First-principles data

| Compound | Space group | Method | Total magnetic moment per atom [μB/atom] |
|---|---|---|---|
| triclinic TiBiO3 | P1, triclinic | r2SCAN+U+rVV10 | 0.00 |